{"formula": "monoclinic CrK2Cl4", "sg": "P2_1/c, no. 14", "xc": "DFT (r2SCAN)", "largest atomic moment [μB]": 3.42, "magnetisation [T]": 0.00, "lead of parallel spins over the best other order [meV per magnetic atom]": -2}
{"formula": "orthorhombic LaO4", "sg": "Pcca, no. 54", "xc": "r²SCAN+rVV10", "remark": "the magnetic order is undecided", "largest atomic moment [μB]": 0.31, "magnetisation [T]": 0.00, "lead of parallel spins over the best other order [meV per magnetic atom]": 0.0}
{"formula": "rhombohedral Mn2S3", "sg": "R-3c, no. 167", "xc": "DFT (r2SCAN)", "largest atomic moment [μB]": 3.83, "magnetisation [T]": 1.03, "size of the spin polarisation at Fermi level [%]": 100, "lead of parallel spins over the best other order [meV per magnetic atom]": 21}
{"formula": "NiCoF6", "sg": "P-1", "xc": "r²SCAN+U", "largest atomic moment [μB]": 3.09, "magnetisation [T]": 0.13, "lead of parallel spins over the best other order [meV per magnetic atom]": -69}
{"formula": "tetragonal Fe2MnLiS4", "sg": "I-42m, no. 121", "xc": "DFT (r2SCAN)", "largest atomic moment [μB]": 4.04}
{"formula": "tetragonal Mn2MgNaSe4", "sg": "I-4, no. 82", "xc": "DFT (r2SCAN)", "largest atomic moment [μB]": 4.16, "magnetisation [T]": 0.49, "size of the spin polarisation at Fermi level [%]": 100, "lead of parallel spins over the best other order [meV per magnetic atom]": 15}
{"formula": "SnMoF5", "sg": "C2/c", "xc": "r²SCAN+U", "largest atomic moment [μB]": 1.75, "magnetisation [T]": 0.00, "lead of parallel spins over the best other order [meV per magnetic atom]": -4}
{"formula": "CoFeSe4", "sg": "P2/m", "xc": "DFT (r2SCAN)", "largest atomic moment [μB]": 1.12, "magnetisation [T]": 0.11, "size of the spin polarisation at Fermi level [%]": 100, "lead of parallel spins over the best other order [meV per magnetic atom]": 49}
{"formula": "Co5O8", "sg": "Imm2", "xc": "r²SCAN+U", "largest atomic moment [μB]": 2.45, "magnetisation [T]": 0.00, "lead of parallel spins over the best other order [meV per magnetic atom]": -15}
{"formula": "trigonal TiFeTe2", "sg": "P-3m1, no. 164", "xc": "DFT (r2SCAN)", "largest atomic moment [μB]": 3.05, "magnetisation [T]": 0.00, "size of the spin polarisation at Fermi level [%]": 0.0}
{"formula": "trigonal RuMnLaO6", "sg": "P312, no. 149", "xc": "r²SCAN+U", "largest atomic moment [μB]": 2.58, "magnetisation [T]": 0.00, "lead of parallel spins over the best other order [meV per magnetic atom]": -59}
{"formula": "tetragonal Fe2ZnO4", "sg": "P4_122, no. 91", "xc": "r²SCAN+U", "largest atomic moment [μB]": 3.95, "magnetisation [T]": 0.00, "lead of parallel spins over the best other order [meV per magnetic atom]": -209, "experiment": "Fe2ZnO4 (spinel, Fd-3m): ordered moment = 4 μB (for Fe, extrapolated to 0 K), saturation magnetisation = 0.319 T (film, nanostructure, sputtered, annealed 200 C in air, nanocrystalline, cation-disordered, field in plane)"}
{"formula": "tetragonal Fe2O5As", "sg": "I4_1/amd, no. 141", "xc": "DFT (r2SCAN)", "largest atomic moment [μB]": 3.70, "lead of parallel spins over the best other order [meV per magnetic atom]": -66}
{"formula": "monoclinic Mn5GeSb2", "sg": "P2_1/m, no. 11", "xc": "DFT (r2SCAN)", "remark": "the magnetic order is undecided", "largest atomic moment [μB]": 4.08, "magnetisation [T]": 0.00, "size of the spin polarisation at Fermi level [%]": 0.0}
{"formula": "trigonal SnCo3Zr2", "sg": "P-3m1, no. 164", "xc": "DFT (r2SCAN)", "largest atomic moment [μB]": 1.46, "magnetisation [T]": 0.37, "size of the spin polarisation at Fermi level [%]": 100, "lead of parallel spins over the best other order [meV per magnetic atom]": 52}
{"formula": "tetragonal CoRaLi2O4", "sg": "I-42m, no. 121", "xc": "r²SCAN+U", "largest atomic moment [μB]": 3.01, "magnetisation [T]": 0.53, "lead of parallel spins over the best other order [meV per magnetic atom]": 10}